Simulation summary

Task: estimate the r2SCAN result for P21/c Hf₀.₇₅Zr₀.₂₅O₂ with 12.5% of the cations replaced by Ga, charge-balanced by O vacancies at 3.12% site concentration (zero stress, one Hf₂₁Zr₇Ga₄O₆₂ special quasirandom structure (SQS)).
Answer: direction-averaged clamped-strain static permittivity 18.3, smallest principal value of εr^S (static) 15.3, intermediate principal static κ at fixed strain 18.7 and largest principal static εr at constant strain 20.8

Q: What does HSE06 on r2SCAN geometries give for a Zn atom (neighbours O at 2.00, 2.01 and 2.04 Å; H at 1.69 Å; nearest metal Zn at 2.85 Å; 1.69 Å from the defect) at an O vacancy holding one H (charge 0; as H on metal; the missing O was bonded to 1 Ga and 3 Zn; nearest metals Zn at 1.6 Å, Ga at 1.8 Å, Zn at 2.2 Å, Zn at 2.7 Å and Zn at 3.5 Å) in amorphous 1:3:6 indium-gallium-zinc oxide (remark: not checked against measurements; a learned potential made the glass; the isotropic part lacks core polarization; this form is never the stable one in HSE06)?
A: The a_iso(⁶⁷Zn) is 15.4 MHz, the principal ⁶⁷Zn hyperfine coupling constant of smallest magnitude is 13.1 MHz, the ⁶⁷Zn hyperfine coupling Ayy (intermediate-magnitude principal value) is 14.2 MHz and the principal ⁶⁷Zn HFCC (largest in magnitude) is 18.9 MHz.

Q: What does r2SCAN give for vacancy-assisted Pd migration in WSi₂ [No. 139] (W-site substitutional–vacancy pair, vacancy also on the W site) (remark: not checked against measurements; may not be converged with the cell's size)?
A: The Eb(solute–vacancy), with Eb > 0 for attraction is 0.33 eV.

Task: estimate the optB88-vdW//rev-vdW-DF2 result for the reaction CH3NH* → CH2NH* + H* on Al-terminated D023-ZrAl3(110) (remark: not checked against measurements).
Answer: reaction energy E_rxn, non-interacting separate adsorbates 0.91 eV

Task: estimate the r2SCAN on HSE06 geometries result for the F-P pair (F_C–P_C) in 4H-SiC [No. 186] (kk configuration on the C sublattice in 4H, +1 charge state, total spin 1/2, near-C1 symmetry).
Answer: total spin-up minus spin-down population of the C atoms 0.25 electrons, total spin-up minus spin-down population of the F atoms 0.06 electrons, total spin-up minus spin-down population of the P atoms 0.02 electrons and total spin-up minus spin-down population of the Si atoms 0.67 electrons

Q: What does DD-r2SCAN give for Hf-site In in HfO₂ [No. 29] (total magnetization (μB): 2 for q = +1, 1 for q = 0) (remark: the same atoms are lower as another defect; such values missed their lab check)?
A: The 1D effective phonon energy ħΩ, charge +1, +1/0 CCD is 27 meV, the Franck–Condon shift dFC in charge state 0, from the geometry of charge state +1 is 1.38 eV, the HR factor, q = 0, starting at the q = +1 geometry is 41, the 1D effective phonon energy ħΩ, charge 0, +1/0 CCD is 29 meV and the emission linewidth at 0 K for electron capture by the +1 charge state is 0.55 eV.

Q: What does ωB97M-V//ωB97X-D3(BJ) give for the metathesis reaction RuF₅ + SiCl₄ → RuClF₄ + SiCl₃F in the gas phase?
A: The Eckart transmission coefficient for the highest-energy transition state at 100 °C is 1, the Eckart transmission coefficient for the highest-energy transition state at 200 °C is 1, the Eckart transmission coefficient for the highest-energy transition state at 300 °C is 1 and the Eckart transmission coefficient for the highest-energy transition state at 400 °C is 1.

Task: estimate the PBEsol ΔSCF on HSE06 geometries result for a Si atom (bonded to 1 H at 1.48 Å and 3 C at 1.88 Å; bonded to the added H; 0.8 Å into the 4H-SiC from the interface at the Si face (0001) of 4H-SiC) at an O vacancy with added 2 H (charge +2; 1.3 Å into the amorphous SiO2 from the interface at the Si face (0001) of 4H-SiC) in a stack of nitrided SiO₂ on the 4H-SiC{0001} faces (remark: atoms' shifts narrowly missed their lab check; one small model of the interface; the frozen core made Si's shifts 12% too large in test molecules).
Answer: Si 2p core-level shift relative to the same atom in the defect-free structure 0.32 eV, initial-state contribution to the Si 2p core-level shift relative to the same atom without the defect 0.42 eV and contribution of final-state screening to the silicon 2p XPS shift compared with the same atom without the defect -0.10 eV

Task: estimate the G0W0@ωB97X-D3(BJ)//ωB97X-D3(BJ) result for gaseous BH2(OSiMe3) (name: (trimethylsiloxy)borane).
Answer: EB of occupied level 1 (numbered from the HOMO, degenerate levels grouped) 10.8 eV, EB of occupied level 2 (numbered from the HOMO, degenerate levels grouped) 11.0 eV, EB of occupied level 3 (numbered from the HOMO, degenerate levels grouped) 11.5 eV, EB of occupied level 4 (numbered from the HOMO, degenerate levels grouped) 13.3 eV, EB of occupied level 5 (numbered from the HOMO, degenerate levels grouped) 13.8 eV and EB of occupied level 6 (numbered from the HOMO, degenerate levels grouped) 13.8 eV

Task: estimate the r2SCAN result for O-site C in α-Al₂O₃ [No. 167] (spin-polarized, total moment 1 μB at charge state -1 and 0 μB at charge state -2, not the lowest-energy structure but a metastable one at charge state -1) (remark: such values missed their lab check).
Answer: Franck–Condon shift dFC in charge state -1, from the geometry of charge state -2 1.36 eV, HR factor, q = -1, starting at the q = -2 geometry 20, 1D effective phonon energy ħΩ, charge -1, -1/-2 CCD 59 meV, Franck–Condon shift dFC in charge state -2, from the geometry of charge state -1 1.40 eV, HR factor, q = -2, starting at the q = -1 geometry 20 and 1D effective phonon energy ħΩ, charge -2, -1/-2 CCD 60 meV

Q: What does r2SCAN give for La on Al's site in Ni2Al3 [P-3m1] (the lowest of the inequivalent sites, rich limits set by the pure elements or spontaneous vacancies, ignoring other compounds) (remark: not checked against measurements)?
A: The defect formation energy of dissolved La, Ni-rich chemical potentials, bulk La reference is 1.66 eV and the defect formation energy of dissolved La, Al-rich chemical potentials, bulk La reference is 2.73 eV.

Task: estimate the r2SCAN result for an interstitial Cr atom in ZrSi₂ [No. 63] (remark: not checked against measurements).
Answer: E_sol(Cr) vs. bulk Cr 0.57 eV

Task: estimate the r2SCAN+rVV10//rev-vdW-DF2 result for the reaction HCHO* → CH2* + O* on Ir(111) precovered with 2.9 PF3 per nm² (1.03 nm² cell) (remark: the same calculation in rev-vdW-DF2 missed its lab check on clean surfaces' barriers).
Answer: reaction barrier measured from the adsorbed reactant 1.07 eV and difference in gas-referenced transition-state energy between the covered and clean surfaces (covered − clean) 0.07 eV

Task: estimate the r2SCAN result for Zr-site Ir in m-ZrO₂ (total magnetization (μB): 0 for q = -1, 1 for q = -2) (remark: a lower electronic state was found; one charge is never the lowest (negative U); one vibration describes it poorly; from an extrapolated curve; such values missed their lab check).
Answer: HR factor, q = -2, starting at the q = -1 geometry 88

Task: estimate the r2SCAN result for the Bi-Sb pair (Bi_Si–Sb_Si) in Si (total magnetization (μB): 0 for q = +2, 1 for q = +1) (remark: the pair isn't bound at some charges; depends on the cell's size).
Answer: ΔQ (+2/+1) 0.85 amu^½ Å and maximum displacement of any atom between the q = +2 and q = +1 geometries 0.06 Å

Q: What does TASK give for an interstitial O atom near the interface of a SiO₂ layer on Si(111) (interface 2, 0.7 Å deep in Si, 2 bonded Si neighbours when charged 0, 2 when charged -2) (remark: one site in one model; its rebonding leaves an atom further out short of a bond; the defect moves or rebonds away from this site; its depth differs with its charge; the same calculation in HSE06 missed its lab check)?
A: The effective correlation energy U_eff at charge state -1 is -1.99 eV.

Q: What does transition-state theory on r2SCAN+rVV10 give for an isolated W adatom on a pseudomorphic Zn monolayer on Cu(111) (remark: not checked against measurements; the adatom is metastable, as it's lower once it enters or rearranges the surface; functionals disagree on its spin; the added element's arrangement is assumed; the prefactor is assumed, and may be tenfold off)?
A: The per-path rate constant for adatom exchange with a surface atom at 25 °C is 0.011 s⁻¹, the per-path rate constant for adatom exchange with a surface atom at 100 °C is 13 s⁻¹, the per-path rate constant for adatom exchange with a surface atom at 250 °C is 42000 s⁻¹ and the per-path rate constant for adatom exchange with a surface atom at 400 °C is 4.1e+06 s⁻¹.

Task: estimate the r2SCAN result for an O atom (bonded to 1 In and 2 Ga; 3.86 Å from the defect) at an O vacancy (charge +2; the missing O was bonded to 3 Ga; nearest metals Ga at 2.4 Å, Ga at 2.8 Å, Ga at 2.9 Å, Ga at 3.2 Å and Ga at 3.3 Å) in amorphous 1:4:1 indium-gallium-zinc oxide (remark: such values missed their lab check; a learned potential made the glass; includes a lasting rearrangement of the glass).
Answer: ¹⁷O quadrupole coupling constant (C_Q) 3.41 MHz and asymmetry parameter of the nuclear quadrupole interaction 0.55

Task: estimate the HSE06 result for the Hf-N pair (Hf_Al–Nᵢ) in AlN (charge +1, spin 1/2, about C1 symmetry, nucleus: Al with 4 N at 1.80 to 1.86 Å, 1.8 Å from the atom with the most spin) (remark: the isotropic part lacks core polarization).
Answer: smallest-magnitude principal value of the ²⁷Al hyperfine tensor -2.91 MHz, intermediate-magnitude principal component of A(²⁷Al) -8.67 MHz and principal ²⁷Al hyperfine coupling of largest magnitude -9.29 MHz

Task: estimate the RPBE on r2SCAN geometries result for Ag diffusing interstitially in IrSi [No. 62] (lattice parameters b < a < c) (remark: not checked against measurements).
Answer: energy barrier for migration parallel to [010] 1.52 eV, 3D migration barrier 2.18 eV, dissolution energy of Ag at the rate-limiting saddle point (reference: bulk silver) 4.24 eV, true interstitial energy above the ground-state configuration on a host lattice site 1.25 eV and activation energy for migration as a true interstitial, with no stop on a host atom's site 2.01 eV

Task: estimate the r2SCAN result for an O atom (bonded to 4 Zn; 2.61 Å from the defect) at an O vacancy with one H 2.3 Å away (charge +1; as H on metal; the missing O was bonded to 1 In, 1 Ga and 2 Zn; the metals nearest to the vacant site are Ga at 2.0 Å, Zn at 2.2 Å, Zn at 2.4 Å, In at 3.0 Å and Ga at 3.1 Å) in amorphous InGaZnO4 (remark: such values missed their lab check; a learned potential made the glass; the sign means little, as η is near 1).
Answer: ¹⁷O quadrupole coupling constant (C_Q) 1.60 MHz and asymmetry parameter of the nuclear quadrupole interaction 0.90

Task: estimate the r2SCAN+rVV10//rev-vdW-DF2 result for the splitting of SiFCH₃* into CH₃* and SiF* on the (010) face of NiSi terminated by nickel and silicon (b the shortest axis, c the longest) (remark: the same calculation in rev-vdW-DF2 missed its lab check).
Answer: reaction barrier measured from the adsorbed reactant 0.54 eV

Q: What does RPBE on rescaled r2SCAN geometries give for B bound to the Au vacancy in Al₂Au [No. 225] (vacancy creation plus B insertion beside 8 Al, B₂H₆ dissociating to supply B and give off H₂, removed Au at the pure element's chemical potential) (remark: not checked against measurements)?
A: The heat of solution without zero-point correction is 2.22 eV and the ΔE_sol (with r2SCAN ZPE correction) is 1.85 eV.

Task: estimate the r2SCAN result for an In atom (bonded to 5 O; 3.71 Å from the defect) at an O vacancy holding one H (charge -1; as H on metal; the missing O was bonded to 2 In and 2 Zn; nearest metals Zn at 2.1 Å, Zn at 2.2 Å, In at 2.5 Å, In at 2.5 Å and In at 3.2 Å) in indium zinc oxide (amorphous, 2 In per 1 Zn) (remark: such values missed their lab check, which had only other elements; a learned potential made the glass; the structure isn't a minimum in HSE06; it may ionize in a larger cell; metals trap two of the electrons, and in HSE06 such forms are almost never as stable as charge +1; includes a lasting rearrangement of the glass).
Answer: C_Q(¹¹⁵In) 151 MHz and asymmetry parameter of the nuclear quadrupole interaction 0.69